Relaxed structures from a DFT study of Mo on Si's site at the Frank partial of interstitial type in Si (Fd-3m)

They can include metastable forms and reference structures, such as a clean host or a free molecule. Learned potentials proposed many of the starting structures, and made any amorphous part.

The defect in the dipole's cell (MoSi623), relaxed in r2SCAN:
624
Lattice="20.0514 -20.3168 -0.0005 20.2121 20.3168 -0.0013 0 0 15.3992" pbc="T T T"
Si 25.366 -12.38 0.021
Si 18.642 -9.781 0.021
Si 14.112 -9.187 0.008
Si 20.892 -9.02 0.039
Si 14.131 -6.791 0.044
Si 25.552 6.782 0.037
Si 18.789 9.033 0.035
Si 25.573 9.174 0
Si 21.041 9.773 0.016
Si 14.334 12.427 0.013
Si 25.383 -10.033 0.057
Si 27.668 -9.491 0.097
Si 27.673 -7.101 0.11
Si 20.918 -6.666 0.077
Si 29.941 -6.5 0.118
Si 23.199 -5.97 0.094
Si 16.364 -5.911 0.068
Si 23.243 -3.592 0.131
Si 16.378 -3.528 0.117
Si 11.799 -2.821 0.121
Si 18.655 -2.743 0.125
Si 21.026 2.752 0.122
Si 27.882 2.826 0.117
Si 23.304 3.531 0.11
Si 16.446 3.611 0.136
Si 23.318 5.911 0.062
Si 16.488 5.989 0.096
Si 9.779 6.573 0.13
Si 18.765 6.68 0.075
Si 12.041 7.16 0.115
Si 12.037 9.546 0.095
Si 14.32 10.08 0.054
Si 29.973 -4.087 0.152
Si 25.532 -2.878 0.154
Si 18.706 -0.368 0.187
Si 20.981 0.378 0.183
Si 14.162 2.898 0.166
Si 9.761 4.173 0.177
Si 25.534 -0.459 0.258
Si 14.174 0.473 0.278
Si 11.915 -0.298 0.426
Si 27.804 0.321 0.391
Si 31.438 1.39 1.444
Si 8.312 -1.347 1.48
Si 6.025 -1.14 1.606
Si 35.855 -1.922 1.741
Si 33.735 -1.105 1.664
Si 5.966 1.122 1.663
Si 33.714 1.153 1.693
Si 3.857 1.955 1.747
Si 22.1 18.346 1.741
Si 19.815 -19.152 1.789
Si 17.565 -15.998 1.846
Si 6.39 -4.777 1.843
Si 8.509 -3.647 1.843
Si 37.898 1.988 1.81
Si 33.319 4.731 1.818
Si 22.135 16.005 1.837
Si 19.953 19.153 1.758
Si 24.126 -16.061 1.877
Si 19.759 -15.207 1.861
Si 13.094 -13.253 1.866
Si 26.447 -13.246 1.946
Si 19.759 -12.877 1.904
Si 15.265 -12.254 1.892
Si 21.992 -12.144 1.923
Si 15.272 -9.895 1.927
Si 10.806 -9.597 1.894
Si 17.499 -9.031 1.948
Si 10.856 -7.215 1.89
Si 33.331 -4.678 1.867
Si 35.631 -4.221 1.874
Si 31.186 3.656 1.858
Si 6.369 4.744 1.902
Si 28.831 7.194 1.883
Si 22.188 9.032 1.944
Si 28.882 9.574 1.888
Si 24.418 9.885 1.923
Si 17.693 12.187 1.902
Si 24.429 12.242 1.887
Si 19.938 12.884 1.898
Si 26.614 13.214 1.867
Si 13.25 13.304 1.928
Si 19.94 15.211 1.858
Si 28.743 -10.423 2.025
Si 22.012 -9.809 1.961
Si 24.287 -9.176 1.983
Si 31.003 -7.464 2.026
Si 24.309 -6.813 2.015
Si 17.516 -6.668 1.988
Si 26.589 -6.188 2.038
Si 12.975 -6.047 1.973
Si 19.777 -5.887 2.005
Si 12.966 -3.607 2.036
Si 19.809 -3.522 2.044
Si 15.225 -2.743 2.049
Si 24.455 2.749 2.043
Si 19.874 3.534 2.043
Si 26.712 3.609 2.029
Si 19.906 5.9 2.003
Si 26.705 6.042 1.967
Si 13.105 6.219 2.043
Si 22.169 6.67 1.983
Si 15.383 6.841 2.017
Si 8.697 7.511 2.039
Si 15.404 9.207 1.98
Si 17.675 9.846 1.95
Si 10.956 10.468 2.023
Si 26.628 -3.781 2.069
Si 28.906 -3.128 2.115
Si 22.097 -2.787 2.059
Si 22.125 -0.41 2.112
Si 17.566 0.423 2.119
Si 17.588 2.802 2.064
Si 10.793 3.161 2.137
Si 13.069 3.808 2.081
Si 15.302 -0.344 2.174
Si 24.394 0.353 2.157
Si 28.822 -0.693 2.395
Si 10.88 0.719 2.426
Si 8.834 -0.074 3.342
Si 30.878 0.093 3.285
Si 5.049 -1.933 3.553
Si 32.532 -1.584 3.578
Si 7.162 1.594 3.586
Si 34.693 1.945 3.614
Si 20.809 -18.346 3.715
Si 2.896 -1.162 3.656
Si 36.855 -1.147 3.673
Si 2.887 1.151 3.686
Si 36.839 1.161 3.68
Si 18.941 18.352 3.688
Si 20.837 -16.004 3.784
Si 23.052 -15.263 3.803
Si 16.47 -15.234 3.777
Si 16.433 -12.915 3.817
Si 23.082 -12.949 3.846
Si 18.645 -12.105 3.833
Si 11.957 -10.264 3.815
Si 9.71 -6.563 3.808
Si 5.188 -4.223 3.759
Si 9.731 -4.168 3.792
Si 32.244 -3.867 3.809
Si 7.449 3.882 3.824
Si 29.953 4.162 3.796
Si 34.514 4.227 3.764
Si 29.979 6.547 3.801
Si 32.126 7.684 3.794
Si 27.738 10.235 3.816
Si 21.048 12.112 3.826
Si 27.784 12.6 3.797
Si 23.261 12.918 3.808
Si 16.612 12.972 3.838
Si 23.23 15.239 3.768
Si 16.645 15.283 3.798
Si 18.865 16.012 3.778
Si 25.36 -12.389 3.872
Si 25.372 -10.045 3.906
Si 18.648 -9.766 3.871
Si 27.656 -9.511 3.947
Si 14.114 -9.185 3.855
Si 20.896 -9.013 3.889
Si 14.132 -6.79 3.893
Si 20.92 -6.662 3.926
Si 23.198 -5.97 3.944
Si 16.365 -5.91 3.917
Si 23.317 5.912 3.913
Si 16.487 5.991 3.947
Si 18.764 6.683 3.922
Si 25.552 6.785 3.889
Si 18.787 9.037 3.881
Si 25.573 9.176 3.852
Si 12.035 9.541 3.944
Si 21.04 9.773 3.866
Si 14.317 10.079 3.9
Si 14.33 12.426 3.857
Si 27.651 -7.129 3.96
Si 29.914 -6.543 3.968
Si 29.932 -4.148 4.006
Si 23.24 -3.593 3.981
Si 16.379 -3.527 3.966
Si 25.526 -2.883 4.004
Si 11.8 -2.824 3.972
Si 18.655 -2.742 3.974
Si 18.705 -0.368 4.035
Si 20.98 0.379 4.03
Si 21.024 2.754 3.973
Si 27.882 2.825 3.961
Si 14.162 2.898 4.015
Si 23.301 3.532 3.961
Si 16.445 3.612 3.986
Si 9.76 4.171 4.027
Si 9.777 6.57 3.979
Si 12.039 7.156 3.965
Si 25.515 -0.461 4.111
Si 14.175 0.473 4.127
Si 27.774 0.31 4.243
Si 11.917 -0.3 4.275
Si 8.312 -1.348 5.33
Si 31.397 1.355 5.281
Si 6.024 -1.141 5.457
Si 33.733 -1.117 5.514
Si 5.973 1.122 5.525
Si 33.68 1.144 5.478
Si 19.769 -19.151 5.619
Si 35.845 -1.943 5.593
Si 3.866 1.954 5.615
Si 37.836 1.98 5.606
Si 22.1 18.348 5.59
Si 19.953 19.156 5.61
Si 24.121 -16.062 5.727
Si 17.564 -15.999 5.699
Si 19.759 -15.209 5.714
Si 13.079 -13.225 5.727
Si 15.261 -12.245 5.745
Si 10.816 -9.611 5.749
Si 10.861 -7.225 5.743
Si 6.389 -4.777 5.694
Si 33.325 -4.724 5.741
Si 35.622 -4.241 5.719
Si 8.509 -3.647 5.693
Si 31.185 3.641 5.689
Si 33.305 4.77 5.7
Si 28.834 7.201 5.737
Si 28.884 9.578 5.742
Si 24.427 12.244 5.737
Si 19.937 12.886 5.747
Si 26.614 13.214 5.717
Si 19.941 15.217 5.706
Si 22.136 16.006 5.688
Si 26.443 -13.249 5.797
Si 19.755 -12.878 5.755
Si 21.989 -12.147 5.774
Si 15.27 -9.889 5.78
Si 22.008 -9.812 5.812
Si 24.282 -9.182 5.834
Si 17.498 -9.029 5.8
Si 17.515 -6.666 5.839
Si 12.978 -6.052 5.824
Si 6.365 4.741 5.752
Si 26.709 6.043 5.816
Si 22.167 6.671 5.833
Si 22.186 9.032 5.794
Si 15.401 9.213 5.832
Si 17.678 9.832 5.809
Si 24.416 9.888 5.773
Si 17.7 12.166 5.768
Si 13.248 13.27 5.789
Si 28.737 -10.432 5.876
Si 30.996 -7.482 5.878
Si 24.302 -6.819 5.866
Si 26.581 -6.2 5.888
Si 19.776 -5.887 5.855
Si 26.615 -3.793 5.919
Si 12.968 -3.609 5.887
Si 19.807 -3.523 5.895
Si 22.093 -2.789 5.909
Si 15.226 -2.744 5.899
Si 24.455 2.747 5.891
Si 17.586 2.802 5.914
Si 19.87 3.538 5.893
Si 26.714 3.607 5.876
Si 13.07 3.808 5.931
Si 19.902 5.905 5.853
Si 13.104 6.219 5.894
Si 15.382 6.845 5.868
Si 8.694 7.504 5.89
Si 10.951 10.456 5.874
Si 28.892 -3.149 5.963
Si 22.114 -0.411 5.962
Si 15.302 -0.345 6.024
Si 17.566 0.422 5.969
Si 24.377 0.351 6.007
Si 10.794 3.161 5.987
Si 28.8 -0.712 6.235
Si 10.885 0.718 6.274
Si 30.85 0.077 7.127
Si 8.842 -0.078 7.191
Si 5.045 -1.931 7.404
Si 32.519 -1.59 7.429
Si 7.177 1.593 7.439
Si 34.673 1.938 7.404
Si 2.891 -1.161 7.507
Si 36.85 -1.146 7.514
Si 2.849 1.152 7.532
Si 36.821 1.163 7.507
Si 18.936 18.354 7.537
Si 20.758 -18.349 7.557
Si 20.831 -16.008 7.637
Si 16.463 -15.239 7.629
Si 5.185 -4.222 7.609
Si 9.732 -4.169 7.64
Si 29.955 4.151 7.635
Si 34.508 4.216 7.621
Si 27.783 12.602 7.647
Si 23.227 15.241 7.621
Si 16.644 15.285 7.648
Si 18.863 16.014 7.625
Si 23.048 -15.267 7.655
Si 23.076 -12.953 7.697
Si 16.429 -12.92 7.667
Si 25.356 -12.393 7.723
Si 18.641 -12.11 7.684
Si 11.959 -10.273 7.682
Si 18.645 -9.77 7.722
Si 14.114 -9.191 7.712
Si 20.893 -9.016 7.741
Si 14.132 -6.794 7.748
Si 9.711 -6.563 7.656
Si 32.237 -3.872 7.664
Si 7.451 3.883 7.673
Si 29.98 6.538 7.651
Si 25.551 6.786 7.735
Si 32.128 7.672 7.669
Si 18.787 9.038 7.742
Si 25.572 9.177 7.699
Si 21.04 9.774 7.716
Si 27.736 10.239 7.666
Si 21.046 12.114 7.677
Si 14.329 12.428 7.725
Si 23.26 12.919 7.659
Si 16.611 12.974 7.692
Si 25.369 -10.05 7.757
Si 27.652 -9.516 7.798
Si 27.646 -7.136 7.81
Si 20.916 -6.665 7.777
Si 29.91 -6.553 7.817
Si 23.194 -5.975 7.795
Si 16.365 -5.912 7.769
Si 23.234 -3.598 7.831
Si 16.378 -3.529 7.818
Si 11.801 -2.824 7.821
Si 18.655 -2.743 7.825
Si 21.022 2.753 7.82
Si 27.879 2.82 7.808
Si 23.298 3.531 7.807
Si 16.446 3.612 7.837
Si 23.316 5.912 7.76
Si 16.487 5.992 7.796
Si 9.778 6.572 7.831
Si 18.764 6.684 7.778
Si 12.04 7.157 7.816
Si 12.035 9.541 7.798
Si 14.316 10.081 7.759
Si 29.924 -4.161 7.853
Si 25.518 -2.891 7.854
Si 18.703 -0.369 7.887
Si 20.977 0.379 7.882
Si 14.162 2.898 7.866
Si 9.761 4.173 7.878
Si 25.498 -0.468 7.956
Si 14.176 0.473 7.978
Si 11.918 -0.299 8.126
Si 27.751 0.3 8.077
Si 31.365 1.332 9.11
Si 8.316 -1.349 9.178
Si 6.028 -1.141 9.303
Si 33.651 1.149 9.273
Si 35.843 -1.917 9.443
Si 33.721 -1.109 9.361
Si 5.97 1.121 9.363
Si 3.861 1.954 9.448
Si 22.093 18.351 9.439
Si 19.73 -19.149 9.477
Si 17.551 -16.011 9.549
Si 6.39 -4.777 9.543
Si 8.509 -3.648 9.541
Si 37.785 1.974 9.456
Si 31.17 3.613 9.536
Si 22.13 16.009 9.54
Si 19.943 19.157 9.462
Si 24.125 -16.061 9.575
Si 19.748 -15.216 9.566
Si 26.446 -13.247 9.646
Si 19.748 -12.887 9.606
Si 15.258 -12.269 9.601
Si 21.982 -12.153 9.625
Si 15.269 -9.906 9.635
Si 10.809 -9.603 9.6
Si 10.858 -7.219 9.594
Si 33.328 -4.678 9.611
Si 35.628 -4.217 9.563
Si 6.369 4.743 9.601
Si 33.309 4.689 9.59
Si 33.303 7.032 9.591
Si 28.829 7.199 9.582
Si 22.188 9.031 9.643
Si 28.881 9.577 9.59
Si 24.417 9.886 9.622
Si 17.692 12.19 9.633
Si 24.429 12.242 9.587
Si 19.936 12.889 9.598
Si 26.614 13.214 9.567
Si 19.934 15.219 9.558
Si 28.742 -10.425 9.728
Si 22.003 -9.819 9.663
Si 24.277 -9.188 9.685
Si 17.494 -9.038 9.652
Si 31.001 -7.469 9.732
Si 24.296 -6.827 9.717
Si 17.513 -6.673 9.691
Si 26.573 -6.209 9.739
Si 12.976 -6.049 9.674
Si 19.774 -5.891 9.707
Si 12.967 -3.607 9.737
Si 19.806 -3.525 9.746
Si 15.225 -2.743 9.75
Si 24.45 2.747 9.736
Si 19.874 3.534 9.744
Si 26.704 3.609 9.717
Si 19.905 5.9 9.704
Si 26.704 6.044 9.661
Si 13.105 6.219 9.745
Si 22.169 6.67 9.683
Si 15.383 6.842 9.719
Si 8.696 7.51 9.741
Si 15.403 9.209 9.684
Si 17.675 9.848 9.667
Si 10.955 10.465 9.726
Si 13.246 13.305 9.65
Si 26.601 -3.811 9.77
Si 28.872 -3.174 9.806
Si 22.093 -2.79 9.76
Si 22.115 -0.412 9.814
Si 17.566 0.422 9.82
Si 17.588 2.801 9.764
Si 10.794 3.162 9.837
Si 13.07 3.808 9.782
Si 15.302 -0.345 9.876
Si 24.38 0.352 9.859
Si 28.746 -0.758 10.05
Si 10.882 0.719 10.125
Si 30.803 -0.037 10.879
Si 8.836 -0.075 11.04
Si 5.05 -1.932 11.249
Si 7.167 1.594 11.284
Si 34.52 1.72 11.333
Si 20.776 -18.348 11.387
Si 32.623 -1.455 11.374
Si 2.896 -1.161 11.351
Si 36.863 -1.145 11.373
Si 2.862 1.151 11.37
Si 36.758 1.155 11.366
Si 18.943 18.348 11.394
Si 20.84 -16.006 11.481
Si 16.436 -15.319 11.501
Si 23.055 -15.262 11.502
Si 16.406 -12.98 11.52
Si 23.084 -12.947 11.545
Si 18.622 -12.139 11.536
Si 11.956 -10.271 11.526
Si 9.707 -6.558 11.506
Si 5.187 -4.222 11.458
Si 9.731 -4.165 11.49
Si 32.29 -3.759 11.545
Si 7.451 3.883 11.523
Si 34.492 4.047 11.519
Si 29.947 4.143 11.475
Si 29.971 6.531 11.496
Si 32.116 7.671 11.5
Si 27.736 10.236 11.516
Si 21.049 12.112 11.523
Si 27.783 12.601 11.497
Si 23.262 12.918 11.507
Si 23.229 15.24 11.467
Si 16.618 15.349 11.526
Si 18.858 16.013 11.48
Si 25.364 -12.383 11.572
Si 25.38 -10.037 11.607
Si 18.635 -9.79 11.573
Si 27.665 -9.496 11.649
Si 14.112 -9.19 11.559
Si 20.886 -9.026 11.591
Si 14.131 -6.793 11.596
Si 20.913 -6.672 11.628
Si 23.193 -5.975 11.646
Si 16.364 -5.912 11.618
Si 27.874 2.832 11.643
Si 23.318 5.911 11.611
Si 16.488 5.989 11.647
Si 18.765 6.68 11.625
Si 25.552 6.783 11.586
Si 18.789 9.034 11.588
Si 25.573 9.174 11.55
Si 12.037 9.545 11.648
Si 21.041 9.772 11.564
Si 14.319 10.082 11.606
Si 14.331 12.43 11.569
Si 16.601 13.02 11.558
Si 27.668 -7.108 11.662
Si 29.935 -6.509 11.667
Si 29.969 -4.099 11.704
Si 23.237 -3.597 11.682
Si 16.378 -3.529 11.667
Si 25.524 -2.882 11.703
Si 11.8 -2.822 11.671
Si 18.655 -2.743 11.675
Si 18.705 -0.369 11.738
Si 20.979 0.378 11.734
Si 21.026 2.751 11.672
Si 14.162 2.898 11.716
Si 23.304 3.53 11.66
Si 16.446 3.611 11.687
Si 9.762 4.173 11.728
Si 9.779 6.573 11.68
Si 12.041 7.159 11.666
Si 25.515 -0.459 11.808
Si 14.174 0.473 11.828
Si 27.779 0.316 11.923
Si 11.916 -0.298 11.975
Si 31.293 1.285 12.763
Si 8.311 -1.347 13.028
Si 6.023 -1.14 13.154
Si 33.747 -0.411 13.216
Si 5.966 1.122 13.214
Si 19.757 -19.15 13.301
Si 35.704 -1.715 13.287
Si 3.857 1.955 13.296
Si 37.812 1.954 13.285
Si 22.107 18.347 13.286
Si 19.963 19.157 13.305
Si 24.126 -16.061 13.425
Si 17.581 -16.03 13.402
Si 19.767 -15.216 13.414
Si 13.073 -13.228 13.44
Si 15.265 -12.265 13.448
Si 10.806 -9.599 13.444
Si 10.856 -7.216 13.44
Si 6.389 -4.776 13.392
Si 33.33 -4.692 13.443
Si 35.576 -4.067 13.416
Si 8.508 -3.645 13.391
Mo 33.411 2.221 13.379
Si 31.123 3.54 13.378
Si 33.286 4.757 13.404
Si 28.831 7.194 13.432
Si 28.882 9.574 13.44
Si 24.428 12.242 13.436
Si 19.939 12.883 13.444
Si 26.613 13.215 13.417
Si 19.942 15.21 13.402
Si 22.136 16.005 13.387
Si 26.448 -13.245 13.496
Si 19.756 -12.886 13.453
Si 21.99 -12.147 13.473
Si 15.267 -9.901 13.48
Si 22.012 -9.811 13.512
Si 24.289 -9.173 13.533
Si 17.494 -9.038 13.5
Si 17.513 -6.672 13.539
Si 12.975 -6.047 13.522
Si 6.369 4.744 13.451
Si 26.706 6.039 13.513
Si 22.169 6.67 13.533
Si 22.188 9.032 13.493
Si 15.404 9.207 13.531
Si 17.676 9.84 13.508
Si 24.417 9.885 13.472
Si 17.697 12.179 13.467
Si 13.254 13.296 13.491
Si 28.745 -10.421 13.577
Si 31.005 -7.458 13.579
Si 24.314 -6.808 13.566
Si 26.597 -6.175 13.588
Si 19.774 -5.891 13.556
Si 26.638 -3.764 13.619
Si 12.966 -3.606 13.586
Si 19.807 -3.524 13.595
Si 22.094 -2.789 13.61
Si 15.225 -2.743 13.599
Si 24.459 2.747 13.592
Si 17.588 2.801 13.614
Si 19.874 3.534 13.593
Si 26.719 3.603 13.573
Si 13.07 3.808 13.631
Si 19.906 5.899 13.553
Si 13.105 6.219 13.594
Si 15.383 6.841 13.568
Si 8.698 7.513 13.59
Si 10.957 10.474 13.574
Si 28.921 -3.098 13.658
Si 22.122 -0.412 13.665
Si 15.302 -0.344 13.725
Si 17.566 0.422 13.67
Si 24.39 0.351 13.711
Si 10.793 3.161 13.687
Si 28.854 -0.648 13.918
Si 10.881 0.719 13.975
Si 30.925 0.191 14.821
Si 8.836 -0.075 14.89
Si 32.631 -1.437 15.045
Si 5.047 -1.931 15.102
Si 7.167 1.594 15.133
Si 20.769 -18.346 15.238
Si 2.893 -1.161 15.205
Si 36.889 -1.176 15.208
Si 2.856 1.153 15.219
Si 34.851 1.739 15.225
Si 18.967 18.326 15.229
Si 20.844 -16.005 15.336
Si 16.445 -15.29 15.309
Si 5.187 -4.222 15.308
Si 9.73 -4.164 15.339
Si 32.287 -3.743 15.325
Si 37.005 1.113 15.274
Si 34.524 4.049 15.307
Si 29.961 4.128 15.347
Si 29.972 6.522 15.345
Si 27.783 12.601 15.346
Si 23.23 15.238 15.317
Si 16.621 15.347 15.316
Si 18.869 15.997 15.324
Si 23.059 -15.261 15.354
Si 16.421 -12.958 15.367
Si 23.086 -12.946 15.395
Si 18.635 -12.127 15.381
Si 11.952 -10.26 15.369
Si 9.707 -6.557 15.354
Si 7.45 3.883 15.372
Si 32.106 7.686 15.366
Si 27.736 10.237 15.365
Si 21.049 12.112 15.375
Si 23.263 12.917 15.358
Si 16.602 13.018 15.371
